Simulation summary

| formula | symmetry | case | functional | remark | ΔE (vs. Imm2 phase) [meV per atom] |
|---|---|---|---|---|---|
| SnSi2 | Fm-3m, No. 225 | - | PET-OMAD-S (machine-learned potential) | - | 592.9 |
| ilmenite-type ZnSiO3 | - | - | RPBE | doubtful: it includes the strain energy of another functional's geometry | -91.95 |
| 2H-SiC | P63mc | - | GGA-PBEsol | - | -602.3 |
| zincblende SnGe | - | - | r²SCAN+SOC | doubtful: it includes the strain energy of another functional's geometry | -42.41 |
| MgSiO3 | Imm2, No. 44 | space group Cm before optimization | rigid-ion Morse (force field) | - | 0.00 |
| SiGe | P6_3/mmc, No. 194 | - | GGA-PBE | doubtful: it includes the strain energy of another functional's geometry | 329.4 |
| BaCaZr2O6 | P4/mmm, No. 123 | - | MACE-MPA-0 (machine-learned potential) | - | 57.22 |
| wurtzite SnC | P6_3mc, No. 186 | - | r²SCAN | doubtful: it includes the strain energy of another functional's geometry | -350.1 |
| Mg2CdWTe6 | I4/m, No. 87 | - | LDA | doubtful: it includes the strain energy of another functional's geometry | 98.52 |
| Ca3ZnO4 | Pm-3m, No. 221 | - | GGA-PBEsol | doubtful: it includes the strain energy of another functional's geometry | -43.42 |